Simulation summary

[RPBE ΔSCF on r2SCAN+rVV10 geometries] bare (111)-oriented iridium surface, F atom (bonded to Ir of the surface; one of 2 alike) of reacted NF3 (split into FN (on Ir) and 2 × F (on Ir)), coverage 0.98 per nm² (remark: not checked against measurements; other products may be lower): BE(F 1s) + Φ(adsorbate-free surface) − BE(F 1s, F bonded to N in NF3 gas) = -7.38 eV
[PBEsol ΔSCF on r2SCAN+rVV10 geometries] clean monoclinic HfO2(-111) surface, F atom (bonded to Hf of the surface) of reacted MoF6 (split into F5Mo (on Hf and O) and F (on Hf)), coverage 0.76 per nm² (remark: not checked against measurements; other products may be lower): EB(F 1s) − EB(F 1s, F bonded to Mo in MoF6 gas) = -3.98 eV
[r2SCAN ΔSCF on r2SCAN+rVV10 geometries] pristine CoSi2(111) terminated by a complete Si–Co–Si triple layer, F atom (bonded to Si of the surface) of reacted CF2 (split into CF (on Co and Si) and F (on Si)), coverage 0.91 per nm² (remark: not checked against measurements; other products may be lower): BE(F 1s) + Φ(adsorbate-free surface) − BE(F 1s, F bonded to C in CF2 gas) = -5.08 eV, initial-state contribution to the F 1s core-level shift relative to F bonded to C in gas-phase CF2, with the work function of the adsorbate-free surface added = -2.00 eV, final-state component ΔE_final of the F 1s shift from F bonded to C in CF2 gas, after addition of the work function of the surface without adsorbate = -3.08 eV
[PBEsol ΔSCF on r2SCAN geometries] alpha-quartz silica (space group P3221), pair made of a substitutional Hf impurity at the Si site and a F interstitial defect, charge -1, atom: F with 1 Hf at 2.00 Å and 3 O at 2.48 to 2.56 Å, part of the defect (remark: such values missed their lab check, which had only other elements): F 1s XPS chemical shift vs. F on the O site (q = +1) = -7.44 eV
[r2SCAN ΔSCF] InGaZnO4 (space group P2/m), Al on Ga's site next to F on O's site, Ga and Zn ordered in rows, charge +1, on the O site with 1 Ga at 1.94 Å and 3 In at 2.21 to 2.23 Å, atom: F with 1 Al at 2.04 Å and 3 In at 2.39 to 2.43 Å, part of the defect (remark: such values missed their lab check, which had only other elements): F 1s XPS chemical shift vs. F on the O site (q = +1) = -0.02 eV, initial-state term of ΔEB(F 1s) (reference: F on the O site, defect charge +1) = -0.16 eV, core-hole screening contribution to the F 1s binding-energy shift with respect to substitutional F_O with charge +1 = 0.14 eV
[PBEsol ΔSCF on r2SCAN+rVV10 geometries] bare NiAl(110) surface, F atom (bonded to Ti, and to Al of the surface; one of 3 alike) of intact adsorbed TiF4, coverage 1.08 per nm² (remark: not checked against measurements): BE(F 1s) + Φ(adsorbate-free surface) − BE(F 1s, F bonded to Ti in TiF4 gas) = -2.83 eV
[RPBE ΔSCF on r2SCAN+rVV10 geometries] bare (0001)-oriented ruthenium surface, F atom (bonded to 2 Ru of the surface) of reacted NF3 (split into N (on Ru) and 3 × F (on Ru)), coverage 0.99 per nm² (remark: not checked against measurements; other products may be lower): BE(F 1s) + Φ(adsorbate-free surface) − BE(F 1s, F bonded to N in NF3 gas) = -6.90 eV
[r2SCAN ΔSCF on r2SCAN+rVV10 geometries] bare (111)-oriented copper surface, F atom (bonded to 3 Cu of the surface; one of 3 alike) of reacted BrF3 (split into Br (on Cu) and 3 × F (on Cu)), coverage 1.14 per nm² (remark: not checked against measurements; other products may be lower): F 1s core-electron binding energy (CEBE) shift, with the work function of the surface without adsorbate added, vs. the mean CEBE of the inequivalent F atoms attached to Br in an isolated BrF3 molecule = -4.70 eV, initial-state part of the F 1s shift (relative to F bonded to Br in gaseous BrF3, the mean over its unlike such atoms, after adding the adsorbate-free surface's work function) = -1.63 eV, final-state (screening) part of the F 1s shift (relative to F bonded to Br in gaseous BrF3, the mean over its unlike such atoms, after adding the adsorbate-free surface's work function) = -3.07 eV
[RPBE ΔSCF on r2SCAN+rVV10 geometries] bare (110)-oriented tungsten surface, F atom (in F4Mo; bonded to Mo, and to W of the surface; one of 3 alike) of reacted MoF6 (split into F4Mo (on W) and 2 × F (on W)), coverage 0.88 per nm² (remark: not checked against measurements; other products may be lower): BE(F 1s) + Φ(adsorbate-free surface) − BE(F 1s, F bonded to Mo in MoF6 gas) = -3.69 eV
[PBEsol ΔSCF on r2SCAN+rVV10 geometries] bare Al(111), F atom (bonded to Al of the surface) of reacted WF6 (split into F5W (on Al) and F (on Al)), coverage 0.91 per nm² (remark: not checked against measurements; other products may be lower): BE(F 1s) + Φ(adsorbate-free surface) − BE(F 1s, F bonded to W in WF6 gas) = -5.51 eV
[PBEsol ΔSCF on r2SCAN+rVV10 geometries] bare (110)-oriented molybdenum surface, F atom (bonded to Mo, and to Mo of the surface; F-Mo 1.96 Å, F-surface Mo 2.23 Å; one of 2 alike) of intact adsorbed MoF6, coverage 0.89 per nm² (remark: not checked against measurements; at best metastable, as a reacted form is lower): BE(F 1s) + Φ(adsorbate-free surface) − BE(F 1s, F bonded to Mo in MoF6 gas) = -3.33 eV
[HSE06 ΔSCF on r2SCAN geometries] wurtzite GaN (space group P63mc), F on N's site next to Mg on Ga's site, charge +1, atom: F with 1 Mg at 2.05 Å and 3 Ga at 2.19 to 2.28 Å, part of the defect (remark: such values missed their lab check, which had only other elements): F 1s XPS chemical shift vs. F on the N site (q = +2) = -0.13 eV
[PBEsol ΔSCF on r2SCAN+rVV10 geometries] amorphous Al2O3 with 7.2 OH per nm², F atom (bonded to C, and to Al of the surface) of intact adsorbed CH3F, coverage 0.90 per nm² (remark: not checked against measurements; one small patch, and a learned potential made the glass; the surface is metastable, as it has a lower form): EB(F 1s) − EB(F 1s, F bonded to C in CH3F gas) = 0.32 eV
[PBEsol ΔSCF on r2SCAN+rVV10 geometries] bare RuAl(110) surface, F atom (bonded to Mo) of intact adsorbed MoF6, coverage 1.00 per nm² (remark: not checked against measurements; partly dissociated, with a bond stretched by over 18%; at best metastable, as a reacted form is lower): BE(F 1s) + Φ(adsorbate-free surface) − BE(F 1s, F bonded to Mo in MoF6 gas) = -5.07 eV
[HSE06 ΔSCF on r2SCAN+rVV10 geometries] clean Si(100)-p(2×2) with buckled dimers, F atom (bonded to Si of the surface) of reacted SiMe3F (split into C3H9Si (on Si) and F (on Si)), coverage 0.85 per nm² (remark: not checked against measurements; other products may be lower): core-level F 1s binding-energy shift (relative to F bonded to Si in gaseous SiMe3F) = -1.44 eV
[HSE06 ΔSCF on r2SCAN+rVV10 geometries] pristine β-Si3N4(10-10), F atom (bonded to Si of the surface) of reacted HF (split into F (on Si) and H (on N)), coverage 0.76 per nm² (remark: not checked against measurements; other products may be lower): EB(F 1s) − EB(F 1s, F bonded to H in HF gas) = -2.23 eV
[PBEsol ΔSCF on r2SCAN+rVV10 geometries] bare Rh(111), F atom (bonded to 3 Rh of the surface) of adsorbed atomic F, coverage 1.01 per nm² (remark: not checked against measurements): BE(F 1s) + Φ(adsorbate-free surface) − BE(F 1s, F bonded to H in HF gas) = -6.14 eV
[PBEsol ΔSCF on r2SCAN geometries] 4H-silicon carbide, F interstitial defect, 4H polytype, charge -1, atom: F with 3 Si at 1.87 Å and 6 C at 2.26 to 2.29 Å, part of the defect (remark: such values missed their lab check, which had only other elements): F 1s XPS chemical shift vs. F on the C site (q = +1) = -2.53 eV
[RPBE ΔSCF on r2SCAN+rVV10 geometries] bare Pnma-NiSi(010) (shortest cell edge along b), F atom (bonded to C; one of 6 alike) of intact adsorbed hexafluoroacetylacetone (enol), coverage 0.89 per nm² (remark: not checked against measurements; the thin slab distorts; the surface is metastable, as it has a lower form): core-level F 1s binding-energy shift (relative to F bonded to C in gaseous Hhfac, 1.35 Å from its heavy neighbour, after adding the adsorbate-free surface's work function) = -1.93 eV
[HSE06 ΔSCF on r2SCAN geometries] B4 zinc oxide, pair made of a substitutional F impurity at the O site and a substitutional S impurity at the O site, charge +1, atom: F with 4 Zn at 2.16 to 2.17 Å, part of the defect (remark: such values missed their lab check, which had only other elements): F 1s XPS chemical shift vs. F on the O site (q = +1) = -0.04 eV
[HSE06 ΔSCF on r2SCAN geometries] anatase (titanium dioxide), pair made of a substitutional F impurity at the O site and a substitutional N impurity at the O site, charge 0, atom: F with 3 Ti at 2.03 to 2.23 Å, 1 O at 2.47 Å and 1 N at 2.53 Å, part of the defect (remark: such values missed their lab check, which had only other elements): F 1s XPS chemical shift vs. F on the O site (q = +1) = -0.25 eV
[RPBE ΔSCF on r2SCAN+rVV10 geometries] TiSi2(001) (Strukturbericht C54, clean surface), F atom (bonded to Ti of the surface; one of 2 alike) of reacted F2 (split into 2 × F (on Ti)), coverage 0.64 per nm² (remark: not checked against measurements; the thin slab distorts; the surface is metastable, as it has a lower form; other products may be lower): change in F 1s binding energy from that of F bonded to F in F2 vapour, after adding the surface's pre-adsorption work function = -9.27 eV